Simulation summary

[HSE06@PBE] zinc-blende GaAs [F-43m], (110) surface, 8.2 Å film: electron affinity = 3.60 eV; vs experiment: electron affinity = 4.07 eV (single crystal, (110) face, photoelectric threshold minus gap)
[PBE] zinc-blende TiC [F-43m], (110) surface, 8.4 Å film: surface energy = 1.88 J/m²; vs experiment: TiC (Fm-3m): mean surface energy = 1.19 J/m² (polycrystal)
[PET-OMat-S (machine-learned potential)] Ta2NbC3 [P-62m]: formation energy = -0.20 eV per atom
[r2SCAN] zinc silicon nitride (ZnSiN2) [#160], (11-20) facet, 9.3-Å-thick slab: ionization energy = 5.57 eV
[PBE+D3(BJ)] Sn2Zr2S7Se [#156]: formation energy = -1.08 eV per atom
[r2SCAN] AlBNP(11-20) surface [#156], 7.9-Å-thick slab: electron affinity = 3.25 eV
[PBEsol] InY4N5(0 1 0) surface [#71], 9.7-Å-thick slab: ionization energy = 3.56 eV
[RPBE] Heusler SnMnNi2: density of states within about 0.2 eV of the Fermi level = 0.611 states/eV per atom, mean Fermi velocity = 4.698 10⁵ m/s, spin polarisation near the Fermi level = -23.66 %, largest spin moment on one atom = 3.772 μB
[PBE+D3] Sb4S3Se3 [#10], 2D sheet, 1-layer slab: hole mass (harmonic mean over directions) = 0.468 m_e
[PBE] tungsten digermanide (WGe2) [#139], (1 0 0) facet, 11.6-Å-thick slab (remark: doubtful: it includes the strain energy of another functional's geometry): surface energy = 1.86 J/m²
[MACE-MPA-0 (machine-learned potential)] AlCoMnSi [#216]: longitudinal speed of sound in a polycrystal = 7.053 km/s, transverse speed of sound in a polycrystal = 3.907 km/s, elastic Debye temperature = 579.5 K
[PBEsol] Li2ZrTeO6 [R3], neutral Te vacancy, 40-atom cell: calculated widest gap near the Fermi level = 1.996 eV, calculated gap between filled and empty levels = 0.115 eV; vs experiment: undoped Li2ZrTeO6 (R3): band gap = 4.06 eV
[HSE06@PBE] Al4Te2SeS [Pm], Sn substituting for Al (site 1 of 4), under +0.5% of biaxial strain in the (100) plane (on the ordered crystal's own axes), 6.25% Sn (remark: doubtful): calculated widest gap near the Fermi level = 0.659 eV
[PET-OMat-S (machine-learned potential)] PdPtFe2 [#123] (remark: without LO-TO splitting): highest zone-center phonon = 245 cm⁻¹
[PBE] potassium bismuthate (KBiO3) [#167]: density = 6.393 g/cm³, mean distance to the nearest neighbour = 2.261 Å, lattice constant a = 6.049 Å, lattice constant c = 14.56 Å, mean distance from K to its 3 nearest neighbours = 2.704 Å
[PBEsol] LiSbSeS [#9]: mean distance from S to its 6 nearest neighbours = 2.749 Å, mean distance from Se to its 6 nearest neighbours = 2.807 Å